Calculated properties

crystal & case & functional & remark & result \\
\hline
β-Si3N4(0001) with 6.0 F and 6.0 NH per nm² & etch step (*N)2(*NH)SiF + H2O(g) → (*N)2SiF(OH)···*NH2 (H2O adding across the Si-N back bond (to *NH)), 1.50 nm² cell & HSE06-D3(BJ)//r2SCAN+rVV10 with a CCSD(T) cluster correction & not checked against measurements & adsorption energy before reaction (negative if bound) -0.36 eV; reaction energy (from the separated reactants to the product) 0.70 eV \\
non-crystalline In–Ga–Zn oxide with [In]:[Ga]:[Zn] = 1:3:2 & Zn atom (bonded to 4 O at 1.93 to 2.05 Å) (the higher in coupling of 2 such), defect-free, quenched sample 2 & HSE06 on r2SCAN geometries & such values missed their lab check; a learned potential made the glass & quadrupole coupling C_Q of ⁶⁷Zn 25.9 MHz \\